crystal; symmetry; system; functional; result
Ir₇Pd₂; P3̄1m; -; DFT-PBEsol; "theoretical density 20.34 g/cm3; mean nearest-neighbor separation 2.682 Å; unit-cell edge length a 4.703 Å; unit-cell edge length c 6.640 Å; ⟨d⟩ from the Pd site to its 12 NNs 2.725 Å"
Al3Mo2Cu; P4/mmm; +2% biaxial strain in the (001) plane, other dimensions held; DFT-HSE06; computed band gap 0.00 eV
Y₃Ge₇; Cmmm; +2.4% biaxial strain in the (001) plane; PET-OMat-S (machine-learned potential); "energy difference ΔE with respect to the unstrained lattice 8.649 meV/atom; average in-plane normal stress (+ tensile, − compressive) 2.642 GPa"
Co₂Pd₂Pt; I4mm; -; DFT-r2SCAN; "electronic density of states near the Fermi level (within about 0.2 eV) 0.841 states/eV per atom; spin polarization near EF -60.99 %; maximum site-projected spin moment 2.175 μ_B; orbital magnetic moment of the most magnetic element 0.077 μ_B"
YNiIn; P6₃/mmc; -; PET-OMat-S (machine-learned potential); lowest optical-branch frequency at the BZ center (negative for an imaginary mode) 60.79 cm⁻¹
AuP3O8; C2/m; -; TPSS; computed minimum direct energy gap 3.208 eV
KRb₃I₄; Cmmm; -; CAM-B3LYP; computed band gap 7.59 eV
SrAg₂SnS₃Se; P2; -; SevenNet-0 (machine-learned potential); bulk modulus B 27 GPa